Simulation summary

- Ni$_2$RuW$_2$Si$_4$(11$\bar{2}$0) (space group #156), film 3.9 angstroms in thickness: GGA-PBEsol E$_{surf}$ 1.99 J/m^2
- V2RhPt3 (space group Pmm2), (110) surface, 6.6 Å film: WC (remark: doubtful: it includes the strain energy of another functional's geometry) E$_{surf}$ 2.43 J/m^2
- CuRhScSi$_2$(100) (space group #119), film 5.7 angstroms in thickness: SOGGA (remark: doubtful: it includes the strain energy of another functional's geometry) E$_{surf}$ 2.08 J/m^2
- Ga$_5$NiSc$_6$(010) (space group #65), film 13.9 angstroms in thickness: r2SCAN+rVV10 (remark: doubtful: it includes the strain energy of another functional's geometry) E$_{surf}$ 1.40 J/m^2
- ZrMg$_2$O$_4$(010) (space group #12), film 8.3 angstroms in thickness: HSE E$_{surf}$ 1.50 J/m^2
- BaYPd2Ga2 (space group P-3m1), (11-20) surface, 9.0 Å film: SCAN+rVV10 (remark: doubtful: it includes the strain energy of another functional's geometry) E$_{surf}$ 1.12 J/m^2
- Sr$_2$Sb$_2$Te(100) (space group #139), film 6.4 angstroms in thickness: r2SCAN+SOC (remark: doubtful: it includes the strain energy of another functional's geometry) E$_{surf}$ 0.84 J/m^2
- CrCuSr$_2$O$_3$S(100) (space group #129), film 9.7 angstroms in thickness: GGA-PBEsol E$_{surf}$ 0.97 J/m^2
- Ir$_5$W$_4$Ta(110) (space group #123), film 5.9 angstroms in thickness: r2SCAN+rVV10 E$_{surf}$ 4.00 J/m^2
- GaRhV$_2$(100) (space group #139), film 8.2 angstroms in thickness: HSE (remark: doubtful: it includes the strain energy of another functional's geometry) E$_{surf}$ 2.45 J/m^2
- ScAuIn (space group P-6m2), (11-20) surface, 11.6 Å film: GGA-PBEsol E$_{surf}$ 1.33 J/m^2
- Sc4HfNi5 (space group P4/mmm), (110) surface, 8.8 Å film: HSE (remark: doubtful: it includes the strain energy of another functional's geometry) E$_{surf}$ 1.35 J/m^2
- CdAg$_2$SiS$_2$Se$_2$(110) (space group #42), film 11.3 angstroms in thickness: PET-OMAD-S (machine-learned potential) E$_{surf}$ 0.58 J/m^2
- MnV$_2$Ti(100) (space group #71), film 8.8 angstroms in thickness: SevenNet-0 (machine-learned potential) E$_{surf}$ 2.68 J/m^2
- Mo$_8$W$_2$Ta(110) (space group #12), film 4.1 angstroms in thickness: HSE (remark: doubtful: it includes the strain energy of another functional's geometry) E$_{surf}$ 3.41 J/m^2
- Zr$_2$N$_2$O(101) (space group #139), film 11.3 angstroms in thickness: SevenNet-l3i5+D3(BJ) (machine-learned potential) E$_{surf}$ 1.03 J/m^2
- NiHf$_2$Ge$_2$(010) (space group #12), film 5.9 angstroms in thickness: BLYP (remark: doubtful: it includes the strain energy of another functional's geometry) E$_{surf}$ 1.42 J/m^2
- CuW$_4$Ta$_5$(110) (space group #123), film 9.1 angstroms in thickness: r²SCAN E$_{surf}$ 2.90 J/m^2
- Rh$_5$Hf$_4$Sc(110) (space group #123), film 4.6 angstroms in thickness: GGA-PBEsol E$_{surf}$ 1.67 J/m^2
- Nb$_2$B$_3$(001) (space group #63), film 4.7 angstroms in thickness: GGA-PBEsol E$_{surf}$ 3.50 J/m^2
- Pt4Si (space group P4/nmm), (100) surface, 3.9 Å film: HSEsol (remark: doubtful: it includes the strain energy of another functional's geometry) E$_{surf}$ 2.05 J/m^2
- NbW3Mo2 (space group P4/mmm), (110) surface, 8.9 Å film: r2SCAN+SOC (remark: doubtful: it includes the strain energy of another functional's geometry) E$_{surf}$ 3.15 J/m^2
- Sn$_6$Ru$_4$Y(001) (space group #121), film 9.8 angstroms in thickness: r²SCAN E$_{surf}$ 1.54 J/m^2
- CuScSe$_2$(110) (space group #12), film 11.1 angstroms in thickness: r2SCAN+SOC (remark: doubtful: it includes the strain energy of another functional's geometry) E$_{surf}$ 0.61 J/m^2